{"compound": "ordered NiGe₀.₂₅Si₀.₇₅", "space_group": "Pm, monoclinic", "method": "RPBE", "density of electronic states g(E) within roughly 0.4 eV on either side of the Fermi level [states/eV per atom]": 0.304}
{"compound": "HfZrMo₂S₈", "space_group": "Pm, monoclinic", "method": "PBE+D3(BJ)", "remark": "doubtful", "density of electronic states g(E) within roughly 0.4 eV on either side of the Fermi level [states/eV per atom]": 0.187}
{"compound": "TaSiC₂", "space_group": "P6₃mc, hexagonal", "system": "neutral silicon-on-carbon antisite defect (4-fold site), 32-atom host supercell", "method": "PBEsol", "density of electronic states g(E) within roughly 0.4 eV on either side of the Fermi level [states/eV per atom]": 0.350}
{"compound": "HfTa2ZrSi4", "space_group": "Pmm2", "system": "neutral Hf-on-Ta antisite (site 1 of 2), 32-atom cell", "method": "r2SCAN", "density of electronic states g(E) within roughly 0.4 eV on either side of the Fermi level [states/eV per atom]": 0.434}
{"compound": "Pt2GeSi", "space_group": "Pmc21", "system": "Cu substituting for Pt (next to 4 Ge, 4 Pt and 2 Si), 1 in 16", "method": "PBEsol", "density of electronic states g(E) within roughly 0.4 eV on either side of the Fermi level [states/eV per atom]": 0.274}
{"compound": "Ti2SiGe", "space_group": "C2/m", "method": "r2SCAN", "density of electronic states g(E) within roughly 0.4 eV on either side of the Fermi level [states/eV per atom]": 0.568}
{"compound": "NbB₂", "space_group": "Cmmm, orthorhombic", "method": "rSCAN", "density of electronic states g(E) within roughly 0.4 eV on either side of the Fermi level [states/eV per atom]": 0.308}
{"compound": "NiPt₃Si₄", "space_group": "Pm, monoclinic", "method": "LDA", "density of electronic states g(E) within roughly 0.4 eV on either side of the Fermi level [states/eV per atom]": 0.278}
{"compound": "FeBr₂", "system": "copper substituting for iron in a sheet, 25% Cu substitution", "method": "PBEsol", "density of electronic states g(E) within roughly 0.4 eV on either side of the Fermi level [states/eV per atom]": 0.864, "spin polarization around the Fermi energy [%]": -79.77, "total magnetic moment per cell [μ_B]": 13, "largest atomic spin magnetic moment [μ_B]": 3.457}
{"compound": "HfW₂NbO₈", "space_group": "P2/m, monoclinic", "method": "r2SCAN", "density of electronic states g(E) within roughly 0.4 eV on either side of the Fermi level [states/eV per atom]": 0.419}
{"compound": "ordered W₀.₆Mo₀.₄", "space_group": "I4/mmm, tetragonal", "system": "neutral tungsten vacancy (next to 4 Mo and 4 W), 25-atom host supercell", "method": "PBEsol", "remark": "doubtful", "density of electronic states g(E) within roughly 0.4 eV on either side of the Fermi level [states/eV per atom]": 0.549}
{"compound": "rock-salt ZrN", "system": "neutral zirconium vacancy, 32-atom host supercell", "method": "revPBE", "density of electronic states g(E) within roughly 0.4 eV on either side of the Fermi level [states/eV per atom]": 0.314}
{"compound": "famatinite-type Cu₃AsSe₄", "system": "mercury substituting for copper (site 1 of 2), substituted fraction x = 1/12", "method": "WC", "density of electronic states g(E) within roughly 0.4 eV on either side of the Fermi level [states/eV per atom]": 0.397}
{"compound": "Ta4BC", "space_group": "P4/mcc", "system": "V substituting for Ta, 1 in 16", "method": "r2SCAN+SOC", "remark": "doubtful: the cells may differ in a second way, such as a distortion that only some of them made, so their differences needn't come from the stated change", "density of electronic states g(E) within roughly 0.4 eV on either side of the Fermi level [states/eV per atom]": 0.433}
{"compound": "Zr₁₀Al₆O", "space_group": "P3̄1m, trigonal", "method": "PBE", "density of electronic states g(E) within roughly 0.4 eV on either side of the Fermi level [states/eV per atom]": 0.880}
{"compound": "HfNbCN", "space_group": "R3m, rhombohedral", "system": "neutral hafnium vacancy, 28-atom host supercell", "method": "LAK", "density of electronic states g(E) within roughly 0.4 eV on either side of the Fermi level [states/eV per atom]": 0.234}